Computed values

compound; space group; case; theory; remark; result
FeTeCl7; P1; at 2 GPa; rev-vdW-DF2; -; largest on-site spin moment 3.658 μ_B
Na2VS2F; C2/m; -; DFT (r2SCAN); -; largest on-site spin moment 1.664 μ_B
HoTlSe2; R-3m; -; DFT (r2SCAN); -; largest on-site spin moment 3.836 μ_B
C10H24Cu2N4O8; P-1; -; rVV10; not the ground state; largest on-site spin moment 0.570 μ_B
BaMnOsO6; P312; spins parallel; AM05; -; largest on-site spin moment 2.363 μ_B
Ag2MnSeO6; R3; spins 120° spiral; hybrid DFT (HSE06); -; "largest on-site spin moment 2.960 μ_B; relative total energy (ferromagnetic start = 0) 2.314 meV per Mn atom"
Na2BaIrO4; I-4m2; -; optPBE-vdW; -; largest on-site spin moment 1.551 μ_B
FeCuO3; R-3; -; DFT-PBEsol; -; largest on-site spin moment 1.742 μ_B
Mn4Hg2SeTe5; Cm; -; DFT (r2SCAN); -; largest on-site spin moment 4.480 μ_B
ReOF4; C2/c; -; DFT (r2SCAN); -; largest on-site spin moment 0.439 μ_B
CrPt2In; P4/mmm; -; AM05; -; largest on-site spin moment 3.675 μ_B
LaMnSbO6; P312; -; PBEsol+SOC; -; "largest on-site spin moment 2.691 μ_B; maximum absolute site-resolved orbital moment m_orb 0.022 μ_B"